Si8Ge3C3Sn2 (P3m1) by MACE-MPA-0 (machine-learned potential) (remark: doubtful: it relaxed to a cell whose proportions differ from the given one's by over 8%) => mean atomic volume 18.2 Å³/atom
CIr<sub>4</sub> (Pm-3m) by GGA-PBE => ρ 19.17 g/cm³, average distance from each atom to its closest neighbor 2.206 angstrom, a-axis lattice constant 4.074 angstrom, Ir–neighbour distance averaged over the 2 closest atoms 2.248 angstrom
Ge<sub>2</sub>Li<sub>8</sub>O<sub>7</sub>S (Pm) by vdW-DF (remark: doubtful) => hole effective mass (harmonic mean over directions) 1.880 mₑ
MgO<sub>2</sub>Zn (P3m1), point defect N<sub>O</sub> (next to 3 Mg and 1 Zn), 1 in 16 by GGA-PBE => calculated largest energy gap near the Fermi level 1.360 eV, calculated energy gap between occupied and unoccupied states 0.000 eV [lab value: Mg0.5Zn0.5O (alloy): band gap 4.5 eV (film)]
K<sub>3</sub>P (P6<sub>3</sub>/mmc), (0001)-oriented surface, 15.2 Å film by HSE06@PBE => calculated band gap 0.80 eV
STi (P6<sub>3</sub>/mmc), (10-10)-oriented surface, 11.1 Å film by GGA-PBEsol => work function φ 4.01 eV
MgCd2ZnSe4 (I-4) by GGA-PBEsol => c<sub>33</sub> 67.77 GPa, c<sub>44</sub> 24.97 GPa, highest zone-center phonon frequency of the computed cell 286.2 1/cm, polycrystalline Poisson's ratio ν (Hill average) 0.351, longitudinal wave velocity of the polycrystalline aggregate 3.921 km s⁻¹, shear sound speed (polycrystalline) 1.879 km s⁻¹
Hg<sub>2</sub>Te<sub>3</sub>Zn (Imm2), (010)-oriented surface, 6.9 Å film by GGA-PBEsol => IP 5.04 eV